Computed values

amorphous As41Se59 was studied in r2SCAN with HSE06's shift (remark: a learned potential made the glass; this method failed a lab check: Tauc gap, between like materials), where its theoretical Tauc gap energy E_T equals 1.538 eV.
Within r2SCAN with HSE06's shift, melt-quenched amorphous silicon aluminum oxynitride (Si0.8Al0.2O0.376N1.016) (remark: a learned potential made the glass) is found to have a theoretical Tauc gap energy E_T of 4.900 eV and a RI at 633 nm of 1.917.
melt-quenched amorphous Ge–Te–S (26 at.% Ge, 66 at.% Te and 8 at.% S) was studied in r2SCAN with HSE06's shift (remark: a learned potential made the glass; this method failed a lab check: Tauc gap, between like materials), where its theoretical Tauc gap energy E_T equals 0.648 eV.
Within r2SCAN with HSE06's shift, amorphous Zr76Si24 oxynitride with 32% N (remark: a learned potential made the glass) is found to have a theoretical Tauc gap energy E_T of 3.705 eV and a RI at 633 nm of 2.292.
melt-quenched amorphous Ge–As–Se (38 at.% Ge, 21 at.% As and 41 at.% Se) was studied in r2SCAN with HSE06's shift (remark: a learned potential made the glass; this method failed a lab check: Tauc gap, between like materials), where its theoretical Tauc gap energy E_T equals 0.906 eV.
amorphous Ta55Ba19Ge15Si11 oxide was studied in r2SCAN with HSE06's shift (remark: a learned potential made the glass), where its theoretical Tauc gap energy E_T equals 5.060 eV and its RI at 633 nm equals 1.882.
melt-quenched amorphous silicon calcium oxynitride (Si0.81Ca0.19O0.301N1.006) was studied in r2SCAN with HSE06's shift (remark: a learned potential made the glass), where its theoretical Tauc gap energy E_T equals 4.790 eV and its RI at 633 nm equals 1.936.
melt-quenched amorphous Sb–Se (51 at.% Sb and 49 at.% Se) was studied in r2SCAN with HSE06's shift (remark: a learned potential made the glass; this method failed a lab check: Tauc gap, between like materials), where its theoretical Tauc gap energy E_T equals 0.863 eV.